Simulation summary

| Compound | Space group | System | Theory | Remark | Result | measured |
|---|---|---|---|---|---|---|
| Nb-Pt-Ta compound NbPt<sub>2</sub>Ta<sub>3</sub> | No. 26 | - | LDA | - | density 16.97 g/cm³; mean distance to the nearest neighbour 2.656 Å; lattice constant a 4.583 Å; lattice constant b 8.022 Å; lattice constant c 5.462 Å; mean distance from the Ta site to its first shell of neighbours 2.801 Å | - |
| scandium yttrium aluminum nitride ScY<sub>2</sub>Al<sub>3</sub>N<sub>6</sub> | No. 156 | - | PBEsol | - | density 4.012 g/cm³; mean distance to the nearest neighbour 1.996 Å; lattice constant a 3.324 Å; lattice constant c 16.77 Å; mean distance from the Y site to its 4 nearest neighbours 2.184 Å | - |
| Cu<sub>4</sub>Zn<sub>4</sub>AsP<sub>3</sub> | No. 215 | +1.5% equibiaxial strain in (001) | PBE | - | density 5.922 g/cm³; mean distance to the nearest neighbour 2.468 Å; shortest distance from Cu to its first shell of neighbours 2.441 Å; longest distance from Cu to its first shell of neighbours 3.012 Å; strain normal to the (001) plane -2.043 % | - |
| W2Se3Te | Imm2 | Imm2 order with 29% unlike pairs | rVV10 | - | density 8.913 g/cm³; mean distance to the nearest neighbour 2.606 Å; lattice constant a 3.413 Å; lattice constant b 27.09 Å; lattice constant c 5.901 Å | - |
| 2H-WTe<sub>2</sub> | - | - | rev-vdW-DF2 | doubtful | density 9.466 g/cm³ | WTe2 (Pmn21): density = 9.43 g/cm³ |
| mercury cadmium selenide HgCdSe<sub>2</sub> | No. 156 | - | PBEsol | - | density 6.835 g/cm³; mean distance to the nearest neighbour 2.645 Å; lattice constant a 4.327 Å; lattice constant c 7.057 Å; mean distance from the Cd site to its 4 nearest neighbours 2.642 Å | - |
| scandium gallium aluminum oxide ScGa<sub>2</sub>AlO<sub>6</sub> | No. 146 | - | PBE | - | density 5.030 g/cm³; mean distance to the nearest neighbour 1.937 Å; lattice constant a 5.066 Å; lattice constant c 13.70 Å; mean distance from the Ga site to its 6 nearest neighbours 2.035 Å | - |
| lanthanum palladium selenide LaPd<sub>3</sub>Se<sub>4</sub> | No. 223 | -1.5% equibiaxial strain in (110) | PBE | - | density 7.195 g/cm³; mean distance to the nearest neighbour 2.574 Å; shortest distance from Se to its first shell of neighbours 2.506 Å; longest distance from Se to its first shell of neighbours 2.516 Å; strain normal to the (110) plane 1.818 % | - |
| PdTe2 | P-3m1 | - | rev-vdW-DF2 | - | density 8.091 g/cm³; mean distance to the nearest neighbour 2.725 Å; lattice constant a 4.071 Å; lattice constant c 5.170 Å; mean distance from the Pd site to its 6 nearest neighbours 2.725 Å | density = 8.29 g/cm³ (CdI2 type, polycrystal), a = 4.04, c = 5.11 Å (hexagonal) |
| Ti | No. 225 | - | PBEsol | - | density 4.749 g/cm³; mean distance to the nearest neighbour 2.871 Å; lattice constant a 4.061 Å; mean distance from the Ti site to its 12 nearest neighbours 2.871 Å | Ti (P63/mmc): density = 4.5 g/cm³ (298 K); Ti (fcc, Fm-3m): a = 4.02 Å (film, nanostructure, nanocrystalline, initial growth stage, ion-beam sputtered) |
| cadmium sulfide CdS | No. 186 | - | PBE | - | density 4.596 g/cm³; mean distance to the nearest neighbour 2.568 Å; lattice constant a 4.196 Å; lattice constant c 27.39 Å; mean distance from the Cd site to its 4 nearest neighbours 2.569 Å | CdS (greenockite, hexagonal, P63mc): density = 4.82 g/cm³ |
| Ti-Ag compound Ti<sub>3</sub>Ag | No. 221 | -2% equibiaxial strain in (001) | PBE | - | density 6.158 g/cm³; mean distance to the nearest neighbour 2.839 Å; shortest distance from Ag to its first shell of neighbours 2.839 Å; longest distance from Ag to its first shell of neighbours 2.907 Å; strain normal to the (001) plane 2.626 % | - |
| Mo-Ir compound MoIr | No. 187 | - | r²SCAN | - | density 16.15 g/cm³; mean distance to the nearest neighbour 2.744 Å; lattice constant a 2.770 Å; lattice constant c 4.459 Å; shortest distance from Ir to another atom 2.744 Å | - |
| Ti<sub>2</sub>SSe<sub>3</sub> | No. 164 | P-3m1 ordering, 12% unlike pairs | PBE+D3(BJ) | - | density 5.081 g/cm³; mean distance to the nearest neighbour 2.496 Å; lattice constant a 3.449 Å; lattice constant c 23.14 Å | - |
| lutetium titanium oxide Lu<sub>4</sub>Ti<sub>3</sub>O<sub>12</sub> | No. 148 | - | PBE | - | density 7.944 g/cm³; mean distance to the nearest neighbour 2.007 Å; lattice constant a 5.398 Å; lattice constant c 25.73 Å; mean distance from the Lu site to its first shell of neighbours 2.411 Å | - |
| Ga2InNSb2 | P3m1 | - | PBEsol | - | density 5.856 g/cm³; mean distance to the nearest neighbour 2.383 Å; lattice constant a 4.013 Å; lattice constant c 10.40 Å; mean distance from the N site to its 4 nearest neighbours 2.291 Å | - |
| GeS2 | P42/mnm | - | PBE | - | density 3.631 g/cm³; mean distance to the nearest neighbour 2.350 Å; lattice constant a 6.008 Å; lattice constant c 3.465 Å; mean distance from the S site to its 3 nearest neighbours 2.454 Å | GeS2 (phase not stated): density = 2.94 g/cm³ (287 K) |
| potassium lanthanum hafnium oxide KLaHf<sub>2</sub>O<sub>6</sub> | No. 25 | - | PBEsol | - | density 7.652 g/cm³; mean distance to the nearest neighbour 2.176 Å; lattice constant a 4.069 Å; lattice constant b 8.231 Å; lattice constant c 4.088 Å; mean distance from the Hf site to its 6 nearest neighbours 2.060 Å | - |
| manganese rhodium antimonide MnRhSb<sub>6</sub> | No. 12 | - | PBEsol | - | density 7.514 g/cm³; mean distance to the nearest neighbour 2.583 Å; lattice constant a 13.03 Å; lattice constant b 9.233 Å; lattice constant c 9.216 Å; β of the conventional cell 134.9 ° | - |
| tantalum tungsten oxide TaWO<sub>4</sub> | No. 187 | - | rev-vdW-DF2 | - | density 9.881 g/cm³; mean distance to the nearest neighbour 2.066 Å; lattice constant a 2.901 Å; lattice constant c 9.887 Å; mean distance from the O site to its 3 nearest neighbours 2.066 Å | - |
| Ag | Fm-3m | - | PBEsol | - | density 10.77 g/cm³; lattice constant a 4.053 Å | density = 10.49 g/cm³ (cubic), a = 4.08 Å (cubic, 300 K) |
| K-Au-Bi compound K<sub>2</sub>AuBi | No. 216 | - | r²SCAN | - | density 6.986 g/cm³; mean distance to the nearest neighbour 3.343 Å; lattice constant a 7.721 Å; mean distance from the K site to its 8 nearest neighbours 3.343 Å | - |
| manganese tin carbide Mn<sub>3</sub>SnC | No. 221 | -1% equibiaxial strain in (001) | PBE | - | density 8.424 g/cm³; mean distance to the nearest neighbour 2.094 Å; shortest distance from Mn to its first shell of neighbours 1.928 Å; longest distance from Mn to its first shell of neighbours 1.959 Å; strain normal to the (001) plane 0.586 % | - |
| Cs<sub>2</sub>AgInBr<sub>3</sub>Cl<sub>3</sub> | No. 63 | - | PBEsol | - | density 4.541 g/cm³; mean distance to the nearest neighbour 2.818 Å; lattice constant a 10.93 Å; lattice constant b 10.76 Å; lattice constant c 10.38 Å | - |
| tin zirconium titanium oxide Sn<sub>2</sub>ZrTiO<sub>6</sub> | No. 25 | - | PBEsol | - | density 5.802 g/cm³; mean distance to the nearest neighbour 1.998 Å; lattice constant a 3.944 Å; lattice constant b 7.821 Å; lattice constant c 4.384 Å; mean distance from the Sn site to its 8 nearest neighbours 2.625 Å | - |
| tin nitride Sn<sub>3</sub>N<sub>4</sub> | No. 220 | - | PBEsol | - | density 6.688 g/cm³; mean distance to the nearest neighbour 2.059 Å; lattice constant a 7.425 Å; mean distance from the Sn site to its 4 nearest neighbours 2.059 Å | Sn3N4 (γ, spinel, Fd-3m): density = 7.42 g/cm³ |
| strontium bismuth telluride Sr<sub>2</sub>Bi<sub>2</sub>Te<sub>5</sub> | No. 164 | - | rVV10 | - | density 5.947 g/cm³; mean distance to the nearest neighbour 3.216 Å; lattice constant a 4.879 Å; lattice constant c 16.68 Å; mean distance from the Sr site to its 3 nearest neighbours 3.173 Å | - |
| CsGaSeTe | No. 25 | - | PBE | - | density 4.279 g/cm³; mean distance to the nearest neighbour 2.794 Å; lattice constant a 4.138 Å; lattice constant b 4.393 Å; lattice constant c 8.734 Å; mean distance from the Ga site to its 4 nearest neighbours 2.599 Å | - |
| strontium zirconium tin oxide Sr<sub>2</sub>ZrSnO<sub>6</sub> | No. 83 | - | PBEsol | - | density 5.896 g/cm³; mean distance to the nearest neighbour 2.173 Å; lattice constant a 5.710 Å; lattice constant c 4.157 Å; mean distance from the Zr site to its 6 nearest neighbours 2.075 Å | - |
| scandium gallium nitride Sc<sub>3</sub>GaN<sub>4</sub> | No. 65 | - | LDA | - | density 5.159 g/cm³; mean distance to the nearest neighbour 2.162 Å; lattice constant a 6.123 Å; lattice constant b 8.858 Å; lattice constant c 3.093 Å; mean distance from the Ga site to its 6 nearest neighbours 2.175 Å | - |
| aluminum silicide AlSi<sub>3</sub> | No. 187 | - | PBE | - | density 3.095 g/cm³; mean distance to the nearest neighbour 2.726 Å; lattice constant a 2.776 Å; lattice constant c 8.943 Å; mean distance from the Al site to its 12 nearest neighbours 2.784 Å | - |
| Au-Zn-Ga compound AuZnGa<sub>4</sub> | No. 31 | - | PBEsol | - | density 8.630 g/cm³; mean distance to the nearest neighbour 2.632 Å; lattice constant a 4.151 Å; lattice constant b 6.572 Å; lattice constant c 7.636 Å; mean distance from the Zn site to its 9 nearest neighbours 2.733 Å | - |